crystal; space group; theory; result
Ca4Se3O; Pm-3m, #221; WC; computed band gap 1.88 eV
AlZrC2 (aluminum zirconium carbide); R-3m, #166; PW91; cell volume per atom 11.7 Å³ per atom